Calculated properties

| compound | space group | theory | lattice parameter a [angstrom] | unit-cell edge length c [angstrom] | ρ_calc [g/cc] | mean NN distance [angstrom] | shortest Al–neighbor distance in the first coordination shell [angstrom] | distance from Al to its farthest first-shell neighbor [angstrom] |
|---|---|---|---|---|---|---|---|---|
| trigonal InAl5SbAs5 | No. 156 | HSE06 hybrid DFT | 4.112 | 20.30 | 4.169 | 2.486 | 2.455 | 2.587 |